Ge2SbGaTe5 in P3m1, No. 156, neutral Te-on-Ga antisite (Te_Ga), 36-atom cell, from the pure elements
functional: MACE-MPA-0 (machine-learned potential)
remark: doubtful: it includes the strain energy of another functional's geometry
defect formation energy: 0.8 eV

cadmium chromium selenide in I4_1/amd, No. 141, Al-on-Cd substitution (Al_Cd), 1 in 4
functional: r²SCAN
remark: doubtful: the moment doesn't fit the electron count, so bands are partly filled on this k-mesh
net spin moment of the cell: 24.89 μB
largest spin moment on one atom: 3.264 μB

ordered PbTe0.5S0.5 in R-3m, No. 166, Cl-on-S substitution (Cl_S), 1 in 7
functional: GGA-PBEsol
lattice constant a: 4.388 Å
lattice constant c: 21.31 Å
mean distance from the doped site to its 6 nearest neighbours: 3.150 Å
change in volume per atom: 1.097 %

ZrSiC2 in R3m, (11-20) surface, 9.9 Å film
functional: GGA-PBE
ionization energy: 3.3 eV

RuCo2NiSi8 in Cm
functional: MACE-MPA-0 (machine-learned potential)
energy of formation: -0.4 eV/atom

YAlO3 in R-3c, (11-20) surface, 10.6 Å film
functional: GGA-PBEsol
remark: doubtful: it includes the strain energy of another functional's geometry
surface energy: 1.5 J/m2

ordered ZnS0.4Se0.2Te0.4 in Imm2, No. 44
functional: PET-OMat-S+D3(BJ) (machine-learned potential)
remark: without LO-TO splitting
top optical phonon: 294 cm-1

4H-Ge in P63/mmc, (0001) surface, 20.0 Å film, hydrogen-capped
functional: HSEsol
theoretical smallest direct gap: 0.581 eV

SnSiGe2 in P-4m2
functional: r²SCAN
theoretical band gap: 0.3 eV

hafnium mononitride in Immm, No. 71
functional: SCAN
density of states within about 0.4 eV of the Fermi level: 0.286 states/eV per atom

(110)-oriented rock-salt magnesium sulphide surface in Fm-3m, No. 225, 5.5 Å film
functional: HSE06@PBE
theoretical band gap: 1.8 eV

Sb2SeTe2, As-on-Se substitution (As_Se) in a sheet, under +1.2% of biaxial strain in its plane, 1 in 7
functional: DFT-LDA
work function: 5.1 eV